{"formula": "SnS2", "sg": "Fd-3m", "xc": "r²SCAN", "longitudinal speed of sound in a polycrystal [km/s]": 4.451, "transverse speed of sound in a polycrystal [km/s]": 2.639, "elastic Debye temperature [K]": 303.0}
{"formula": "Ba1 O6 Pb1 Sn1 Ti1", "sg": "Pm", "xc": "PBE", "density [g/cm³]": 7.277, "mean distance to the nearest neighbour [Å]": 2.104, "lattice constant a [Å]": 4.191, "lattice constant b [Å]": 4.084, "lattice constant c [Å]": 8.095, "β of the conventional cell [°]": 90.09}